According to r2SCAN+rVV10, H2S adsorbate on a clean amorphous HfO2 substrate (molecular adsorption, coverage 0.84 nm⁻²) (remark: one small patch, and a learned potential made the glass; at best metastable, as a reacted form is lower in r2SCAN+rVV10) has a length of the shortest adsorbate-to-surface S-Hf bond of 2.75 Å, a shortest S-H···O hydrogen bond length, from adsorbate H to acceptor O of 1.72 Å and a largest change in d(S–H) from the free to the adsorbed molecule of 0.070 Å.